First-principles data

Formula & Space group & System & Functional & Remark & Isotropic ¹⁷O HFCC [MHz] & ¹⁷O anisotropic hfi parameter (A∥ − a)/2 [MHz] \\
\hline
monoclinic hafnia & P2$_{1}$/c, monoclinic & magnesium atom occupying a hafnium lattice site next to a tantalum atom occupying a hafnium lattice site ($\mathrm{Mg_{Hf}}$–$\mathrm{Ta_{Hf}}$), charge 0, spin 1/2, about C1 symmetry, nucleus: O with 2 Hf at 1.99 to 2.06 Å and 1 Mg at 2.01 Å, 2.77 Å from the atom with the most spin & r2SCAN on HSE06 geometries & this charge is never the stable one; in a test radical the isotropic part was over 25% off the all-electron value & -8.30 & -7.00 \\
α-Al2O3 & R-3c & interstitial Pt, charge -1, spin 1/2, about C1 symmetry, nucleus: O with 3 Al at 1.78 to 1.89 Å and 1 Pt at 2.24 Å, 2.24 Å from the atom with the most spin & r2SCAN on HSE06 geometries & this charge is never the stable one; in a test radical the isotropic part was over 25% off the all-electron value & -130 & -17.4 \\